First-principles data

hexagonal Ca10Pt7Si3 (#193) was studied in r2SCAN, where its EFG tensor eigenvalue Vzz for Si equals -2.11 ×10²¹ V/m² and its EFG asymmetry parameter η at the Si site equals 0.46.
tetragonal IrPdIn2 (#123) was studied in r2SCAN, where its nearest-neighbour bond length d(Ir–In) equals 2.80 Å and its nearest-neighbour bond length d(Pd–In) equals 2.85 Å.